First-principles data

Fe2Sn13 (P-1)
functional: r²SCAN
formation energy: 0.20 eV per atom

BaMg₂Ge₂ (P4/nmm)
functional: r²SCAN
formation energy: -0.52 eV per atom

Rb₃I₂Br (P-3m1)
functional: r2SCAN+rVV10
formation energy: -1.80 eV per atom

RbNa₃Cu₂As₂ (Pm)
functional: r²SCAN
formation energy: -0.41 eV per atom

Hf3Zr2In3 (Pmmm)
functional: r²SCAN
formation energy: -0.28 eV per atom

Ca₂Pt₂Al₃Sn (Cm)
functional: r²SCAN
formation energy: -0.91 eV per atom

CsBiBrF₃ (C2/m)
functional: r²SCAN
formation energy: -2.40 eV per atom

C14H26Cl4Hg2N2O4P2S2 (P-1)
functional: r2SCAN+rVV10
formation energy: -0.40 eV per atom

PdCu₅Zn₄ (C2/m)
functional: r²SCAN
formation energy: -0.17 eV per atom

Hf₅TiC₆ (C2/m)
functional: r²SCAN
formation energy: -1.04 eV per atom

Na2PbSnF6 (R3)
functional: r²SCAN
formation energy: -2.65 eV per atom

Li2AgSiF8 (Cmmm)
functional: r²SCAN
formation energy: -2.82 eV per atom

Hf₄Cu₂Zn₅ (P2/m)
functional: r²SCAN
formation energy: -0.14 eV per atom

KGa₂PaBr₈ (P2/m)
functional: r2SCAN+rVV10
formation energy: -1.26 eV per atom

Sc₄N₂Te₃ (Pnma)
functional: r²SCAN
formation energy: -1.66 eV per atom

Ni₃Pt₂Cu₂ (C2/m)
functional: r²SCAN
formation energy: -0.06 eV per atom

Ti₄Ni₁₅Cu (P4/mmm)
functional: r²SCAN
formation energy: -0.35 eV per atom

HfFe (Pm-3m)
functional: r²SCAN
formation energy: -0.13 eV per atom

Ru₂ZnGe (P4/mmm)
functional: r²SCAN
formation energy: -0.12 eV per atom

EuY2F8 (Cm)
functional: r²SCAN
formation energy: -4.37 eV per atom

LaFeNi₄ (P-6m2)
functional: r²SCAN
formation energy: -0.17 eV per atom
experiment: LaFeNi4 (CaCu5 type, P6/mmm): formation enthalpy = -129.7 kJ/mol (298 K, calorimetry)

CuNiF₅ (Immm)
functional: r2SCAN+U
formation energy: -1.87 eV per atom

HfZr₂Ni₃Al₃ (Amm2)
functional: r²SCAN
formation energy: -0.68 eV per atom

PdZn₁₅ (P-6m2)
functional: r²SCAN
formation energy: -0.10 eV per atom

Cs₃Rb₂(O₂)₄ (C2/m)
functional: r2SCAN+rVV10
formation energy: -1.03 eV per atom

Ag₄PuF₁₀ (I4/m)
functional: r2SCAN+U
formation energy: -2.14 eV per atom

Ti₃SnO (Pm-3m)
functional: r²SCAN
formation energy: -1.27 eV per atom

BaPtSi₂ (R-3m)
functional: r²SCAN
formation energy: -0.78 eV per atom

ZnIn₂Te₂S₂ (P1)
functional: r2SCAN+rVV10
formation energy: -0.62 eV per atom

ZnMn2O4 (I41/amd)
functional: r2SCAN+U
formation energy: -1.97 eV per atom
experiment: formation enthalpy = -1337 kJ/mol, or -1.9796 eV/atom (hetaerolite, 298.15 K)

SrAg₂AuIn (Imm2)
functional: r²SCAN
formation energy: -0.40 eV per atom

C₁₈H₁₈CoN₄O₆ (P-1)
functional: r2SCAN+rVV10
formation energy: -0.33 eV per atom